When trigonal InAl2BSb4 [P3m1] is calculated with PET-OMAD-S (machine-learned potential), the Voigt–Reuss–Hill shear modulus is 21.90 GPa, the Hill-averaged Young's modulus is 57.84 GPa, the elastic tensor component C11 is 83.09 GPa, the elastic tensor component C12 is 36.51 GPa, the elastic tensor component C13 is 31.82 GPa and the elastic tensor component C33 is 122.6 GPa.

We ran PBE+D3(BJ) on trigonal SiSSe [P3m1] and found that its Voigt–Reuss–Hill shear modulus is 31.65 GPa, its Hill-averaged Young's modulus is 76.76 GPa, its elastic tensor component C11 is 182.9 GPa, its elastic tensor component C12 is 41.50 GPa and its elastic tensor component C13 is 8.81 GPa.

We ran r²SCAN+rVV10 on pyrochroite MnH2O2 [P-3m1] (remark: not the ground state) and found that its Voigt–Reuss–Hill shear modulus is 36.93 GPa, its Hill-averaged Young's modulus is 92.75 GPa, its elastic tensor component C11 is 151.9 GPa, its elastic tensor component C12 is 60.93 GPa, its elastic tensor component C13 is 27.77 GPa and its elastic tensor component C33 is 77.73 GPa.

We ran PBE on B1 lanthanum mononitride and found that its Voigt–Reuss–Hill shear modulus is 70.89 GPa, its Hill-averaged Young's modulus is 178.3 GPa, its elastic tensor component C11 is 209.2 GPa, its elastic tensor component C12 is 79.22 GPa, its elastic tensor component C44 is 75.12 GPa and its Voigt-Reuss-Hill Poisson ratio ν_VRH is 0.258.

We ran PET-OMAD-S (machine-learned potential) on trigonal Ta2V3MoC6 [P3m1] and found that its Voigt–Reuss–Hill shear modulus is 167.9 GPa, its Hill-averaged Young's modulus is 424.7 GPa, its elastic tensor component C11 is 517.6 GPa, its elastic tensor component C12 is 177.8 GPa, its elastic tensor component C13 is 212.2 GPa and its elastic tensor component C33 is 471.3 GPa.

When wurtzite gallium monoarsenide is calculated with PET-OMAD-S (machine-learned potential), the Voigt–Reuss–Hill shear modulus is 36.73 GPa, the Hill-averaged Young's modulus is 92.72 GPa and the E − EZB is 3.83 meV atom⁻¹. As measured, GaAs (F-43m) has a Young's modulus of 116 GPa. As measured, GaAs (phase not stated) has a shear modulus of 46.6 GPa (isotropic average).

We ran MACE-MPA-0 (machine-learned potential) on Ni3Ag3Sn2 [Pm] and found that its Voigt–Reuss–Hill shear modulus is 23.18 GPa and its Hill-averaged Young's modulus is 63.29 GPa.

When hexagonal CuIO3 [P63] is calculated with MACE-MPA-0 (machine-learned potential) (remark: doubtful: it relaxed to a cell whose proportions differ from the given one's by over 8%), the Voigt–Reuss–Hill shear modulus is 8.61 GPa, the Hill-averaged Young's modulus is 23.32 GPa, the elastic tensor component C11 is 48.87 GPa, the elastic tensor component C12 is 31.61 GPa, the elastic tensor component C13 is 19.68 GPa and the elastic tensor component C33 is 24.97 GPa.